Simulation summary

compound & method & specific resistance γ$_R$ [fΩ m²] \\
\hline
Σ = 5 (210) coincidence-site-lattice boundary in Cu with Si occupying interstitial void 1 in a 2-fold cell & LDA (SIESTA, unrelaxed, basis: double-ζ polarised) & 0.3132 \\
Rh Σ27(115) GB with F segregated to both the large- and small-volume substitutional sites & LDA (CP2K, unrelaxed, basis: double-ζ polarised) & 0.6702 \\
Σ5(210) Ir GB with P_Ir at the compressed site & LDA (SIESTA, unrelaxed, basis: double-ζ polarised) & 0.8813 \\
Σ = 5 (310) grain boundary in pure iridium & LDA (SIESTA, unrelaxed, basis: double-ζ polarised) & 0.7415 \\
Σ5(210) boundary in rhodium containing a tight-site vacancy and silicon in interstice 1 & LDA (CP2K, on a learned potential's structure) & 0.7998 \\
Ru Σ7(0001) twist GB with S_Ru at the compressed site & LDA (CP2K, unrelaxed, minimal basis) & 0.5732 \\
Mo Σ3(111) GB + C (interstitial, site 3) & LDA (CP2K, on a learned potential's structure) & 1.002 \\
pristine Σ9(114) Cu GB & r2SCAN (our DFT code, on a learned potential's structure) & 0.1171 \\
(20$\bar{2}$3) GB in Ru (configuration 2) with three O interstitials at sites 1, 2 and 3 & r2SCAN (our DFT code, on a learned potential's structure) & 1.025 \\
Σ = 5 (310) coincidence-site-lattice boundary in W with H occupying interstitial void 1 in a 2-fold cell & LDA (SIESTA, on a learned potential's structure, single-ζ) & 0.9953 \\
(21$\bar{3}$0) grain-boundary interface in ruthenium & LDA (CP2K, unrelaxed, minimal basis) & 0.4065 \\
Σ = 5 (100) twist boundary in Rh & LDA (CP2K, on a learned potential's structure) & 0.4472 \\
Σ17(410) grain boundary in Cu with substitutional S at the tight site & LDA (CP2K, unrelaxed, minimal basis) & 0.6187 \\
a (10-13) grain boundary in Ru with O in hole 1 and C in hole 2 and O in hole 3 & r2SCAN (our DFT code, on a learned potential's structure) & 0.9995 \\
a Σ5(310) grain boundary in Mo & r2SCAN (CP2K, on a learned potential's structure) & 0.6353 \\
Σ13(510) CSL boundary in W containing a roomy-site monovacancy and decorated with P in interstitial void 1 & r2SCAN (our DFT code, on a learned potential's structure) & 1.536 \\